First-principles data

SrPbF₄ [R-3m] was studied in SevenNet-l3i5 (machine-learned potential), where its formation energy equals -3.2 eV/atom.

Within PBE+D3(BJ), Cs₃Cl₂Br [Immm] (remark: doubtful: it includes the strain energy of another functional's geometry) is found to have a formation energy of -2.1 eV/atom.

Within LDA, Sn3ZnO4 [P4mm] is found to have a formation energy of -1.5 eV/atom.

CuSnO2 [Pmm2] was studied in rev-vdW-DF2, where its formation energy equals -1.0 eV/atom.

Within PBEsol, FeCo₂Pd [Pmmm] is found to have a formation energy of 0.1 eV/atom.

CuAlO₂ [P4/mmm] was studied in PBE+D3(BJ), where its formation energy equals -1.3 eV/atom.

Sr₂NbTiO₆ [P4/mmm] was studied in LAK (remark: doubtful: it includes the strain energy of another functional's geometry), where its formation energy equals -3.3 eV/atom.

ordered WNbSi₁.₅Ge₀.₅ [Pmm2] was studied in MS2, where its formation energy equals -0.1 eV/atom.

LiInO₂ [P-6m2] was studied in PBE, where its formation energy equals -1.7 eV/atom.

MnFeSb [P4/nmm] was studied in LDA (remark: doubtful: it includes the strain energy of another functional's geometry), where its formation energy equals 0.1 eV/atom.

Within r²SCAN, Hf₂SnO₆ [P-3m1] is found to have a formation energy of -3.1 eV/atom.

Within PET-OMat-S (machine-learned potential), HfSiC2 [Pm] is found to have a formation energy of -0.3 eV/atom.

Within SevenNet-0 (machine-learned potential), Ta₃Hf₂ZrSb₂ [Pm] is found to have a formation energy of -0.2 eV/atom.

Within PBEsol, beta′-CdAg is found to have a formation energy of -0.1 eV/atom. Experiment gives it a formation enthalpy of -10.9 kJ/mol (298 K).

GeSn₆C₇ [R3m] was studied in rev-vdW-DF2, where its formation energy equals 1.0 eV/atom.

MgSnO₂ [P4/nmm] was studied in LDA (remark: doubtful: it includes the strain energy of another functional's geometry), where its formation energy equals -2.0 eV/atom.